C14H14ClN3O2 in P21, No. 4 | r2SCAN+rVV10 | NN C–H separation: 1.08 Å | NN C–O separation: 1.22 Å | nearest-neighbour N–N distance: 1.29 Å | nearest-neighbour C–C distance: 1.34 Å | NN C–N separation: 1.36 Å | NN C–Cl separation: 1.74 Å
La2YCBi in P4/mmm, No. 123 | r2SCAN+rVV10 | bandgap calculated with spin–orbit coupling (SOC): 0.00 eV
Mn3PtS8 (manganese platinum sulfide) in R-3m, No. 166 | r2SCAN+rVV10 | calculated rate of change of the minimum vertical gap with the natural logarithm of volume: 1.08 eV | logarithmic volume derivative of the magnetic moment: 0.24 | bulk modulus of elasticity: 30.6 GPa
CuPd2Se2 (copper palladium selenide) in Ibam, No. 72 | DFT (r2SCAN) | CIE L*: 74 | color coordinate a*: 3 | yellowness (b*): 5 | chroma C*: 6